{"formula": "ordered ScP₀.₅As₀.₅", "sg": "P6₃/mmc", "case": "(112̄0) surface, d_slab = 9.4 Å", "xc": "AM05", "WF [eV]": 4.00}